DFT results

formula & symmetry & system & method & remark & surface energy [J/m²] \\
\hline
orthorhombic PbO2 (lead oxide) & Pnma & (100) surface plane, 8.1 Å slab & HSEsol+SOC & doubtful: it includes the strain energy of another functional's geometry & 0.6 \\
orthorhombic Fe5B2 (iron boride) & Cmmm & (100) surface plane, 7.2 Å slab & PBEsol & - & 3.2 \\
tetragonal Ca2YAg intermetallic & P4mm & (110) surface plane, 5.2 Å slab & MACE-MPA-0 (machine-learned potential) & - & 0.6 \\
Bi2AsS & R-3m & (11-20) surface, 8.0 Å film & HSE12s+SOC & doubtful: it includes the strain energy of another functional's geometry & 0.3 \\
hexagonal Ta2Co3Si (tantalum cobalt silicide) & P6_3/mmc & (10-10) surface plane, 8.3 Å slab & PBEsol & - & 3.3 \\
monoclinic BaPt2InSn intermetallic & P2_1/m & (010) surface plane, 4.7 Å slab & HSE06 & doubtful: it includes the strain energy of another functional's geometry & 0.7 \\
hexagonal BaPdAs (barium palladium arsenide) & P-6m2 & (11-20) surface plane, 10.8 Å slab & rev-vdW-DF2 & - & 0.9 \\
double perovskite La2FeCoO6(11-20) surface & R-3 & 5.4 Å slab & AM05 & doubtful: it includes the strain energy of another functional's geometry & 1.1 \\